In3Ca4 (space group No. 148) / PET-OMat-S (machine-learned potential) (remark: without LO-TO splitting) / ω_max(Γ) 219 cm-1
Cu4Ru2La3(110) (space group No. 12), 7.8-Å-thick slab / optB88-vdW / calculated band-gap energy 0.00 eV
Al5B2P2As5 (space group No. 160), In substitutional on Al (site 2 of 5), 1/15 substitution / DFT-PBEsol / substitution energy 0.85 eV
InAuMg (space group No. 216) / DFT-PBEsol / bulk modulus K 73 GPa